Computed values

DD-PBE0 + transition-state theory with r²SCAN prefactors run on oxygen vacancy in amorphous indium–zinc oxide (In:Zn atomic ratio 1:1), 162-atom sample no. 6 (remark: a learned potential made the glass; not checked against measurements) finished: Ea of defect diffusion in charge state +2, 100–400 °C = 1.18 eV, Arrhenius pre-exponential of the diffusivity as log10(D0 in cm²/s), q = +2, T = 100–400 °C = -2.6
TASK on r²SCAN geometries run on Ge (Fd-3m) with P on 1.56% of the Ge sites (6.8×10²⁰ cm⁻³), periodic array of neutral dopants, at the undoped r2SCAN lattice, no spin-orbit coupling, conduction band edge taken at L (remark: not checked against measurements) finished: electron–dopant scattering potential (rms matrix element × cell volume) for states 0.96 Å⁻¹ apart and 0.02 eV from the band edge = 100 eV Å³
DFT-PBEsol run on monoclinic (P21/c) Hf0.5Zr0.5O2 with Dy on 18.8% of the cation sites and compensating vacancies on 4.69% of the O sites, stress-free, one quasi-random Hf13Zr13Dy6O61 cell (remark: not checked against measurements) finished: average ion-clamped dielectric constant ε∞ = 4.90
harmonic transition-state theory on rev-vdW-DF2 run on formation of MoI2* and NH2* from Mo(NH2)I2* on the Mo/N-terminated (001) facet of β-phase Mo2N (remark: this method missed its lab check on barriers; the program warned about an electronic state; the barrier may be far too high, as the path may not begin at the reactant's lowest pose) finished: log10 of the rate constant of the forward reaction in s⁻¹ at 200 °C = 4.5, log10 of the rate constant of the forward reaction in s⁻¹ at 300 °C = 6.0, log10 of the rate constant of the forward reaction in s⁻¹ at 400 °C = 7.2, log10 kb (s⁻¹ per site, unit coverages) at 300 °C = 9.1
r²SCAN-D4/SMD//B3LYP-D4 with 12 explicit outer waters run on [Mn(H2O)6]³⁺ + HO2⁻ ⇌ [Mn(HO2)(H2O)5]²⁺ + H2O in water, ligand, in any protonation state: peroxide (remark: the same calculation in ωB97M-V/SMD missed its lab check; the method's mean absolute error on like measurements is 1.9 log units; spin-contaminated) finished: decadic logarithm of the complexation constant at 25 °C = 13.9
CCSD(T)//ωB97X-D3(BJ) run on gas-phase dissociative electron attachment e⁻ + Rh(OMe) → Rh⁻ + OCH3 (remark: not checked against measurements; an atom's spin-orbit lowering may be too small) finished: thermodynamic threshold (T = 0 K) = 1.42 eV
DFT-r2SCAN run on amorphous In-Ga-Zn-O (In:Ga:Zn = 1:3:2), H atom (of a hydroxyl; nearest O at 1.000 and 1.54 Å; its O has Zn at 2.00 Å (which has 4 O), Zn at 2.06 Å (4 O), In at 2.26 Å (5 O)) at interstitial H (charge +1; as a hydroxyl; nearest metals Zn at 2.5 Å, In at 2.5 Å, Ga at 2.5 Å, Zn at 2.6 Å and In at 2.7 Å) (remark: such values missed their lab check, which had only other elements; a learned potential made the glass) finished: C_Q(²H) = 0.185 MHz, quadrupole asymmetry parameter η = 0.06
r²SCAN+rVV10 run on antipolar orthorhombic ZrO2 (space group Pbca) with substitutional scandium at 6.25% of cation sites, charge-compensating vacancies at 1.56% of O sites and uncompensated vacancies at another 1.56% of O sites, stress-free, one quasi-random Zr30Sc2O62 cell finished: effective coordination number of scandium = 6.3, mean bond distance of Sc to its bonded neighbours = 2.142 Å, effective coordination number of zirconium = 6.6, mean bond distance of Zr to its bonded neighbours = 2.144 Å, effective coordination number of oxygen = 3.4, mean bond distance of O to its bonded neighbours = 2.143 Å
DFT-r2SCAN run on amorphous InGaZnO4 with a low mass density of 5.53 g cm⁻³, O atom (bonded to 1 In, 2 Ga and 1 Zn; 3.85 Å from the defect) at an O vacancy (charge +2; the missing O was bonded to 1 In and 2 Ga; nearest metals In at 2.3 Å, Ga at 2.5 Å, Zn at 2.9 Å, Ga at 3.1 Å and Ga at 3.5 Å) (remark: such values missed their lab check; a learned potential made the glass) finished: ¹⁷O NMR quadrupolar coupling parameter C_Q = 2.48 MHz, quadrupole asymmetry parameter η = 0.60
ωB97M-V//r²SCAN+rVV10 run on amorphous HfO2 with 6.7 OH/nm², tetrakis(dimethylamido)hafnium adsorbed on a full inhibitor layer of trimethoxy(phenyl)silane (bound by SiPh(OMe)3 + H* → SiC8H11O2* + CH4O; 2.5 per nm²), 1.19 nm² cell (remark: not checked against measurements; one patch of a glass that a learned potential made) finished: non-dissociative adsorption energy (negative if bound) = -0.98 eV
r²SCAN ΔSCF on r²SCAN+rVV10 geometries run on bare Al(111), C atom (in CO; bonded to O, and to Al of the surface) of the adsorbed product of the step Ru(dmbd)(CO)3 → Ru(dmbd)(CO)2* + CO* (dmbd = 2,3-dimethylbutadiene), coverage 0.91 per nm² (remark: not checked against measurements; the product may have lower forms) finished: C 1s CLS with the bare-surface work function added, vs. gaseous Ru(dmbd)(CO)3 (C site bonded to O and Ru) = -3.21 eV, initial-state part of the C 1s shift (relative to C bonded to O and Ru in gaseous Ru(dmbd)(CO)3, after adding the adsorbate-free surface's work function) = 0.30 eV, final-state (screening) part of the C 1s shift (relative to C bonded to O and Ru in gaseous Ru(dmbd)(CO)3, after adding the adsorbate-free surface's work function) = -3.51 eV
r²SCAN+rVV10 run on perovskite BaSnO3, (111) film at 0% biaxial strain, space group Pm-3m (remark: not checked against measurements) finished: theoretical electronic band gap = 1.62 eV